DFT results

Ru$_3$Si$_2$Zn (P4/mmm)
functional: PBEsol
cell volume per atom: 12.6 Å³ per atom

Cl$_4$InK$_2$Rb (P2/m)
functional: LDA
cell volume per atom: 29.2 Å³ per atom

AuCuK$_2$O$_4$ (Amm2), same cell size and shape as Rb$_2$CuAuO$_4$
functional: MACE-MPA-0+D3(BJ) (machine-learned potential)
lowest zone-centre optic mode frequency (negative when imaginary): 67.20 cm-1

Ga4PBiSb2 (Pmm2)
functional: r2SCAN
volumetric mass density: 5.828 g/cm3
average nearest-neighbor distance: 2.525 Å
lattice parameter a: 4.248 Å
lattice parameter b: 8.531 Å
cell parameter along the c axis: 5.995 Å
average nearest-neighbor distance at the 4-coordinate Bi site: 2.726 Å